Computed values

amorphous Ta₂O₅ surface bearing 4.7 OH groups per nm², reaction O-H* + O-Zr(C5H5)(NMe2)2* → (O)2Zr(C5H5)(NMe2)* + HNMe2 (later ligand exchange; following O-H* + ZrCp(NMe2)3 → O-Zr(C5H5)(NMe2)2* + HNMe2; the grafted Zr is bonded to one O of the surface; one surface proton has also moved), lateral cell area of 1.27 nm²; ωB97M-V//r2SCAN+rVV10 (remark: r2SCAN+rVV10 missed its lab check on barriers; a higher saddle may lie on the way; one patch of a glass that a learned potential made; the forward barrier counts from a state in which a bond has already changed; the saddle covers only a later part of the step; the saddle may be that of another motion; the starting surface has a lower form); activation barrier relative to the start of the reaction pathway 0.13 eV; Ea,overall incl. desorption (largest energy increase from any state to a later one) 1.00 eV
gas-phase dissociation Hf(NMe2)3(SMe) → Hf(NMe2)2(SMe) + NMe2; PBE0-D3(BJ)//ωB97X-D3(BJ) (remark: not checked against measurements); bond dissociation energy at 0 K 4.05 eV
chlorine incorporated in place of oxygen in an amorphous Ga-Zn-O network (Ga-to-Zn ratio of 2 to 1), O site, originally CN = 3 with r(O–Ga) = 1.83, 1.84 Å and r(O–Zn) = 2.02 Å; r2SCAN (remark: a learned potential made the glass; not checked against measurements; one site in one model; one of its charges may have a lower form; includes a lasting rearrangement of the glass); transition level (1+/1-) below Ec -0.42 eV
gas-phase formation of SiH(CH₃)₃ and GeH₃Cl from SiCl(CH₃)₃ and GeH₄ via ligand exchange; CCSD(T)//ωB97X-D3(BJ) (remark: not checked against measurements); reaction enthalpy ΔHr (298 K) 49.5 kJ mol⁻¹
amorphous In-Zn oxide (In:Zn = 5:1), O atom (bonded to 4 In; 3.58 Å from the defect) at an O vacancy (charge 0; the missing O was bonded to 3 In; nearest metals In at 1.7 Å, In at 1.8 Å, In at 2.1 Å, In at 3.5 Å and In at 3.8 Å); LAK on r2SCAN geometries (remark: such values missed their lab check; a learned potential made the glass; it may ionize in a larger cell); ¹⁷O QCC (C_Q) -2.31 MHz
the reaction Pt(CH3)3Cp(g) + 8 H2O(g) → Pt(s) + 8 CO(g) + 15 H2(g); ωB97M-V with measured sublimation enthalpies (remark: this method missed its lab check); reaction enthalpy ΔH at T = 298 K 8.52 eV
baddeleyite-type hafnium oxide, C at the O position neighboring S at the O position, charge +1, spin 1/2, on the O site with 3 Hf at a mean 2.08 Å and the O site with 3 Hf at a mean 2.08 Å, about C1 symmetry, nucleus: O with 3 Hf at 2.04 to 2.14 Å, 2.77 Å from the atom with the most spin; r2SCAN on HSE06 geometries; ¹⁷O quadrupolar coupling constant CQ 0.66 MHz; ∫(ρ↑ − ρ↓) dV over the atom's Voronoi cell 0.023 electrons
In-P bond breaking by H2O in the water-solvated In(OH)₂(H₂O)-PH₂ cluster model of InP, hydrolytic cleavage in neat water with 6 additional explicit waters; ωB97M-V/SMD//B3LYP-D4 (remark: this method missed its lab check; in ωB97M-V/SMD it lies below a neighboring minimum, so is no barrier from that side; includes the metal's uptake of water; the metal may hold too few waters); relative free energy of TS2 at 25 °C (In-P cleavage, separated reactants taken as zero) 15.8 kJ mol⁻¹
amorphous Al2SiO5, reaction Al-O + H2 → Al-H + H-O of one molecule with one Al-O bond, at one 1.76 Å bond picked as typical, with the attacked Al bonded to 4 O, and the leaving O to 3 Al at angles of 114° and 128° to the bond, before the molecule comes; r2SCAN+rVV10 (remark: a learned potential made the glass); Bader charge on Al at the site of attack 2.49 e; QTAIM charge of the leaving O atom -1.66 e
interstitial O in the HfO₂/Si(001) interface region, 6.5 Å into the amorphous HfO2 from interface 1, the upper (001) face of Si against HfO2, bonded to 3 Hf + 1 O at charge 0, bonded to 3 Hf at charge -2; HSE06 (remark: one site in one model; its depth differs with its charge); net spin moment of the cell at charge -2 0.00 μ_B; nearest-neighbor distance of the O atom, to Hf, charge state -2 1.934 Å; intrinsic atomic orbital (IAO) partial charge of O in charge state -2 -0.72 e
the reaction CH3CH2I* → CH2CH2I* + H* on Mo(110) precovered with 3.6 PF3 per nm², 1.12 nm² cell; harmonic transition-state theory on r2SCAN+rVV10//rev-vdW-DF2 (remark: the same calculation in rev-vdW-DF2 missed its lab check on clean surfaces' barriers; any barrier to entering the layer is left out; the saddle is mainly another motion than the bond's breaking; further bonds break past the saddle); log10 γ (reaction probability per gas-phase collision with the surface, no blocking by the layer, 300 °C) 0.0
tetragonal Al₂SbAs [P4̄m2, #115], O at the Sb position, ordered phase of the alloy; r2SCAN+rVV10 with HSE06 band edges (remark: this method missed its lab check); highest stable charge state 1 e; lower end of the stable charge-state range -1 e
α-quartz SiO2 [P3221], S on O's site next to interstitial H, charge 0, spin 1/2, about C1 symmetry, nucleus: O with 2 Si at 1.61 Å, 2.57 Å from the atom with the most spin; HSE06 (remark: this charge is never the stable one); integrated p spin density inside the atomic PAW sphere 0.013 electrons
Cr adatom on freestanding perfect graphene, biaxially stretched by 2%, adsorption minimum, periodically repeated 72-atom sheet; r2SCAN+rVV10; work function on the side with the atom 4.11 eV
hexagonal osmium [P6₃/mmc, #194], shear plane (0001), shear direction [11̄00], remaining stresses zero; PBEsol; true (Cauchy) shear stress when sheared by 1.4% 3.88 GPa; true (Cauchy) shear stress when sheared by 3.5% 9.55 GPa; true (Cauchy) shear stress when sheared by 7% 18.0 GPa; true (Cauchy) shear stress when sheared by 10.5% 23.9 GPa; true (Cauchy) shear stress when sheared by 12.2% 24.9 GPa; true (Cauchy) shear stress when sheared by 13.1% 24.9 GPa
interstitial H in amorphous In-Si-Zn oxide (In:Si:Zn = 3:1:2), charge -1, with H bonded to Zn at 1.60 Å, Zn at 1.67 Å, and 2.42 Å from the nearest O; r2SCAN (remark: a learned potential made the glass; this method's wavenumbers just missed their lab check); highest harmonic vibrational frequency of H 1959 cm^-1; Bader charge on H -0.44 e
As at the coincidence interface of Cu(111) with N-terminated TiN(111), one solute atom per 0.66 nm², matched at 4:3 surface cells, rotated by 30°, TiN strained by -2.4% and -2.4%; PBEsol (remark: the same calculation in r2SCAN missed its lab check; an idealized interface, with no sites tried inside the TiN); Δ(2γ_int) per solute atom in the Rice-Wang model, solute on the Cu fracture surface (negative = embrittling) -1.25 eV
Mo(PF₃)₆ on Si-terminated Mo₅Si₃(110); r2SCAN+rVV10//rev-vdW-DF2 (remark: the same calculation in rev-vdW-DF2 missed its lab check on binding energies); Gibbs free energy change on adsorption (harmonic) at 200 °C and 10 Pa 0.80 eV; Gibbs free energy change on adsorption (harmonic) at 300 °C and 10 Pa 1.07 eV; Gibbs free energy change on adsorption (harmonic) at 400 °C and 10 Pa 1.34 eV
interstitial fluorine near the interface between amorphous Al₂O₃ and the underlying amorphous InGaZn₄O₇, a-Al₂O₃ side, 0.1 Å from interface 1, nearest neighbors 1 Al and 1 Zn (q = +1), 2 Al (q = -1); HSE06 (remark: one site in one model; the defect moves or rebonds away from this site); net spin moment of the cell at charge -1 0.00 μ_B; nearest-neighbor distance of the F atom, to Al, charge state -1 1.913 Å; intrinsic atomic orbital (IAO) partial charge of F in charge state -1 -0.57 e
a-GaZnO (Ga:Zn = 1:5), O atom (bonded to 4 Zn at 1.93 to 1.98 Å), pristine, quenched model 4; r2SCAN (remark: such values missed their lab check; a learned potential made the glass); ¹⁷O QCC (C_Q) 1.59 MHz; electric field gradient asymmetry parameter 0.56
cubic gallium phosphide, O at the P position neighboring a Ga monovacancy, charge 0, spin 1, about C3v symmetry, nucleus: Ga with 4 P at 2.36 to 2.37 Å, 4.6 Å from the atom with the most spin, mean of 6 alike; DD-PBE0 on HSE06 geometries; ∫(ρ↑ − ρ↓) dV over the atom's Voronoi cell -0.001 electrons
cubic cobalt monosilicide [P2₁3, #198], random distribution of silicon vacancies, defect site fraction 6.2/100 overall, 12% on Si sites, spin-polarized with FM initial guess; PBEsol (remark: not fully relaxed); ρ_calc 6.74 g/cc; volumetric strain with respect to the ideal crystal with an equal number of sites (error bar of at least 0.5 percentage points) -2.4 %
a-HfO₂ on a-InGaZn₄O₇, Zn atom (bonded to 3 O at 1.85 to 1.96 Å; 3.0 Å from the defect's centre; 1.2 Å into the amorphous InGaZn4O7 from the interface) at an O vacancy with added 2 H (charge +4; 1.0 Å into the amorphous InGaZn4O7 from the interface) in a stack; HSE06 ΔSCF (remark: atoms' shifts narrowly missed their lab check; one small model of the interface; includes a wider rearrangement of the stack; the passivant doesn't stay bonded at the defect); Zn 2p core-level shift (CLS) referenced to the same atom in the defect-free cell 1.64 eV
anatase titanium dioxide, Cr at the Ti position, charge +2, spin 1, about Cs symmetry, nucleus: Ti with 6 O at 1.86 to 2.02 Å, 3.0 Å from the atom with the most spin, mean of 2 alike; DD-PBE0 on HSE06 geometries (remark: hardly checked against measurements for such a metal; a lower, rearranged state exists; the ground state is unsure); A_iso(⁴⁷Ti) -3.53 MHz; ⁴⁷Ti anisotropic hyperfine coupling b (A∥ = a + 2b) -0.36 MHz
α-Al2O3 [R-3c], La on Al's site next to Zr on Al's site, charge +2, spin 1/2, about C1 symmetry, nucleus: O with 4 Al at 1.88 to 2.24 Å and 1 O at 2.09 Å, with the most spin; PBEsol on HSE06 geometries; a_iso(¹⁷O) -33.4 MHz; ¹⁷O anisotropic hfi parameter (A∥ − a)/2 -63.9 MHz; ¹⁷O quadrupolar coupling constant CQ -5.51 MHz; ∫(ρ↑ − ρ↓) dV over the atom's Voronoi cell 0.397 electrons
gaseous AlCl2(OH2), name: aquadichloroaluminium; binary-encounter-Bethe (BEB) theory on G0W0 levels//ωB97X-D3(BJ) (remark: this method missed its lab check); total electron ionization (EI) cross-section maximum 12.6 Å²
oxygen vacancy near the GeO₂/Ge(001) interface, 1.9 Å into the amorphous GeO2 from interface 1, total charge 0, reaction: Ge-Ge + H2O → Ge-OH + H-Ge; HSE06 (remark: one path at one site in one model; may include a change elsewhere in the stack; the products have a lower arrangement; not checked against measurements); EFS − EIS 0.72 eV
polar orthorhombic (Pca21) Hf0.75Zr0.25O2 with Sc on 12.5% of the cation sites and compensating vacancies on 3.12% of the O sites, stress-free, one quasi-random Hf21Zr7Sc4O62 cell, uniform polarization reversal with oxygen crossing the cation planes, through Pbcm; LDA (remark: the same calculation in r2SCAN+rVV10 missed its lab check; real films switch at far lower fields); Ec,int from the path's maximum slope, forward direction 19.8 MV/cm; intrinsic coercive field from the maximum slope of the switching path, backward 21.1 MV/cm
bare rutile GeO2(110), ordered monolayer of the phosphonic acid C18H39O3P (R-PO(OH)2 → RPO3H* + H*, R = octadecyl, H* on a surface anion), 3.74 molecules per nm², 2 per cell; rev-vdW-DF2 (remark: not checked against measurements; sensitive to the slab's thickness; protons moved, so the layer isn't quite the equation's product); monolayer formation energy per molecule from the uncoated substrate and the vapor (negative values favorable) -4.02 eV; monolayer formation energy per unit area from the uncoated surface and the gas (negative if favourable) -15.0 eV/nm²
an N vacancy near the interface of Si3N4 on the polar faces of GaN, 1.4 Å into the GaN from interface 1, the Ga face, (0001), of GaN against Si3N4; HSE06 (remark: one site in one model; shallow levels aren't counted; a lower state of another sort isn't counted); thermodynamically stable charge state for EF at the GaN valence band maximum 3 e; stable charge state at the CBM of GaN -1 e
wz-CdSe (P6_3mc) with 2.78% Al substitution on the Cd sublattice, 4.9×10²⁰ cm⁻³, neutral dopants in a periodic supercell, lattice constants fixed at the undoped r2SCAN+rVV10 values, without SOC; LAK on r2SCAN geometries (remark: not checked against measurements); ΔEV on doping (host-core aligned) -0.037 eV; VBM spectral weight 92 %; Al character of the VBM 0.1 %; conduction-band shift ΔEc relative to the undoped crystal, aligned at the host cores -0.061 eV; unfolded spectral weight of the conduction band minimum 99 %; projection of the CBM state onto Al 1.5 %
bare monoclinic ZrO2(001), etch step CH3Cl(g) → CH3 (on 1 O) + Cl (on 2 Zr) (CH3Cl breaking its C-Cl bond), 1.07 nm² cell; transition-state theory on ωB97M-V//r2SCAN+rVV10 (remark: not checked against measurements; the surface is metastable, as it has a lower form); log10 of the rate per empty site in s⁻¹ for gas-phase reactant at 1 Torr crossing the barrier at 250 °C -8.9; log10 of the rate per empty site in s⁻¹ for gas-phase reactant at 1 Torr crossing the barrier at 600 °C -4.3; log10 of the first-order rate constant in s⁻¹ for reaction of the adsorbed reactant at 25 °C -20.1; log10 of the first-order rate constant in s⁻¹ for reaction of the adsorbed reactant at 250 °C -6.0; log10 of the first-order rate constant in s⁻¹ for reaction of the adsorbed reactant at 600 °C 1.5